Crystal  Space group  System  Method  Remark  Result
Mg2Al2Te4Se  P-3m1  -  r2SCAN+D3(BJ)  -  lowest optical phonon at the zone centre (negative if imaginary) 28.61 cm⁻¹
InGa3TiSb5  R3m  in the unit cell of InGa3AlSb5  DFT (r2SCAN)  -  density of states within about 0.2 eV of the Fermi level 0.241 states/eV per atom; spin polarisation near the Fermi level 95.71 %; largest spin moment on one atom 0.946 μB
Ga2AsSb  P3m1  at a pressure of 4 GPa  GAM  without LO-TO splitting  highest zone-center phonon 249 cm-1
SrNiSeO6  P312  at a pressure of 6 GPa  hybrid DFT (HSE06)  -  calculated band gap 3.19 eV
Ba2GaVO6  Fm-3m  -  PET-OMAD-S (machine-learned potential)  -  shear modulus (Hill average) 91.18 GPa; Young's modulus (Hill average) 230.3 GPa; elastic constant C11 243.7 GPa; elastic constant C12 120.7 GPa; elastic constant C44 118.8 GPa; Poisson's ratio (Hill average) 0.263
Ce2N2Se  P-3m1  (0001) in-plane biaxial strain of -3%  DFT (r2SCAN)  -  lowest optical phonon at the zone centre (negative if imaginary) 118.5 cm⁻¹
Ba2O2Te  C2/m  -  hybrid DFT (HSE06)  -  volume 26.2 Å³/atom
Ti4VPd3  P4/mmm  -  DFT-PBEsol  -  formation energy -0.42 eV/atom